First-principles data

Within DFT (PBEsol), Mo2TaNb3Al2C6 [Pm] is found to have an average DOS within approximately ±0.4 eV of the Fermi level of 0.361 states/eV per atom and a mixing energy relative to MoNb$_{2}$AlC$_{3}$ and MoTa$_{2}$AlC$_{3}$ in the R3m structure of -4.748 meV/atom. Within DFT (PBEsol), U$_{2}$Pt$_{2}$Sn [P4/mbm] is found to have a magnetic moment per atom of 0.73 Bohr magnetons per atom. Within HSE06 hybrid DFT, the (100) surface of W7Ag [Cmmm] (7.9 Å film) is found to have a work function Φ of 4.17 eV. A substitutional silver impurity at the strontium site (Ag$_\text{Sr}$) in strontium zirconate [Pnma] (on 1 of 8 sublattice sites) was studied in HSE06 hybrid DFT, where its calculated largest energy gap near the Fermi level equals 3.800 eV, its calculated energy gap between occupied and unoccupied states equals 1.427 eV, its net magnetic moment of the simulation cell (spin only) equals 1 μB and its max. atomic spin moment m$_{s}$ equals 0.376 μB. GaAlSe$_{3}$ [Cmc2$_{1}$] was studied in HSE06+D3, where its calculated smallest direct gap equals 2.862 eV. Within r2SCAN meta-GGA, a substitutional lanthanum impurity at the actinium site (La$_\text{Ac}$) in Li$_{2}$AcBS$_{4}$ [I-42m] (on 1 of 4 sublattice sites) is found to have a unit-cell parameter a of 6.346 angstrom, a c-axis lattice parameter of 7.444 angstrom, an average distance from the dopant site to its 8 nearest neighbors of 3.042 angstrom and a relative change in mean atomic volume of -1.281 %. Within DFT-LDA, a neutral Se vacancy (site 5 of 5) in Cd5HgSe5Te [Cm] (36-atom cell, from the pure elements) (remark: doubtful: it includes the strain energy of another functional's geometry) is found to have a formation energy E$_{f}$ of 2.27 eV. Within DFT (PBEsol), a (001) film of TiPt4 (about 14 Å thick (on the ordered crystal's own axes), with Ir for the outermost Pt) is found to have an avg. NN distance r$_{NN}$ of 2.634 angstrom, a vertical height h between the lowest and highest atoms of 12.22 angstrom and a distance from a substituted site to the nearest host atom in the film of 2.603 angstrom. Within r2SCAN meta-GGA, a neutral vacant indium site (Va$_\text{In}$) (site 1 of 5) in In$_{5}$GaAs$_{3}$Sb$_{3}$ [P3m1] (36-atom host supercell, chemical potentials taken from the elemental phases) (remark: doubtful) is found to have a formation energy E$_{f}$ of 2.08 eV. TlTaSe$_{3}$ [Pnma] was studied in HSE06 hybrid DFT, where its calculated VBM–CBM gap equals 0.90 eV. Within DFT (PBEsol), a substitutional tantalum impurity at the germanium site (Ta$_\text{Ge}$) in L12 Fe$_{3}$Ge (on 1 of 8 sublattice sites) is found to have an energy of substitution of 0.64 eV. a Rh$_{5}$AgIn$_{4}$(101) slab [P4/mmm] (t$_{film}$ = 9.4 Å) was studied in DFT (PBEsol), where its surface formation energy equals 2.04 J m-2.